Computed values

Formula & Symmetry & Functional & Result \\
\hline
Ca3Ga2Al3 & #194 & r2SCAN & quadrupole coupling size (Al) 2.78 MHz; highest NQR line (Al) 0.833 MHz \\
RbNaTiS3 & Cmcm & r2SCAN+rVV10 & quadrupole coupling size (Na) 0.930 MHz; highest NQR line (Na) 0.516 MHz; field gradient Vzz (Ti) 1.04 ×10²¹ V/m²; field gradient's asymmetry (Ti) 0.55; quadrupole coupling size (Ti) 6.23 MHz; highest NQR line (Ti) 1.29 MHz \\
AuAlS2 & C2/c & r2SCAN & quadrupole coupling size (S) 10.4 MHz; highest NQR line (S) 5.18 MHz \\
LaAgBiO & #129 & r2SCAN & quadrupole coupling size (O) 0.221 MHz; highest NQR line (O) 0.066 MHz \\
RbCu2F7 & #15 & r2SCAN & quadrupole coupling size (Cu) 141 MHz; highest NQR line (Cu) 70.6 MHz \\
SrHf(PO4)2 & #12 & r2SCAN & quadrupole coupling size (Hf) 1582 MHz; highest NQR line (Hf) 334 MHz; field gradient Vzz (P) -3.21 ×10²¹ V/m²; field gradient's asymmetry (P) 0.01 \\
MgPd3Zn3 & #166 & r2SCAN & quadrupole coupling size (Pd) 146 MHz; highest NQR line (Pd) 43.7 MHz; field gradient Vzz (Zn) 6.94 ×10²¹ V/m²; field gradient's asymmetry (Zn) 0.21; quadrupole coupling size (Zn) 20.5 MHz; highest NQR line (Zn) 6.09 MHz \\
KTi2Cl6 & #12 & r2SCAN+U+rVV10 & quadrupole coupling size (Ti) 31.5 MHz; highest NQR line (Ti) 6.36 MHz \\
chromous iodide & #12 & r2SCAN+U+rVV10 & quadrupole coupling size (I) 317 MHz; highest NQR line (I) 93.0 MHz \\
RbICl4 & I4/mcm & r2SCAN+rVV10 & quadrupole coupling size (I) 3041 MHz; highest NQR line (I) 912 MHz; field gradient Vzz (Cl) 23.4 ×10²¹ V/m²; field gradient's asymmetry (Cl) 0.02; quadrupole coupling size (Cl) 46.3 MHz; highest NQR line (Cl) 23.1 MHz \\
ZnNiRhO4 & #74 & r2SCAN+U & quadrupole coupling size (Ni) 5.85 MHz; highest NQR line (Ni) 3.03 MHz; field gradient Vzz (Rh) -6.61 ×10²¹ V/m²; field gradient's asymmetry (Rh) 0.26 \\
Ba2CuPtO6 & P-3m1 & r2SCAN+U & quadrupole coupling size (Cu) 17.5 MHz; highest NQR line (Cu) 8.75 MHz; field gradient Vzz (O) -11.0 ×10²¹ V/m²; field gradient's asymmetry (O) 0.45; quadrupole coupling size (O) 6.80 MHz; highest NQR line (O) 1.97 MHz \\
NaLi2CrCl6 & #15 & r2SCAN+U & quadrupole coupling size (Li) 0.042 MHz; highest NQR line (Li) 0.024 MHz; field gradient Vzz (Cr) -1.93 ×10²¹ V/m²; field gradient's asymmetry (Cr) 0.10; quadrupole coupling size (Cr) 6.98 MHz; highest NQR line (Cr) 3.50 MHz \\
Ca2RhSnGe & #12 & r2SCAN & quadrupole coupling size (Ge) 35.8 MHz; highest NQR line (Ge) 5.90 MHz \\
CaNiAsH2 & #194 & r2SCAN & quadrupole coupling size (Ni) 7.60 MHz; highest NQR line (Ni) 3.80 MHz; field gradient Vzz (As) 7.28 ×10²¹ V/m²; field gradient's asymmetry (As) 0.00; quadrupole coupling size (As) 54.7 MHz; highest NQR line (As) 27.4 MHz \\
NbCrAlC & #186 & r2SCAN & quadrupole coupling size (Cr) 6.20 MHz; highest NQR line (Cr) 3.18 MHz; field gradient Vzz (Al) -3.91 ×10²¹ V/m²; field gradient's asymmetry (Al) 0.04; quadrupole coupling size (Al) 13.8 MHz; highest NQR line (Al) 4.15 MHz \\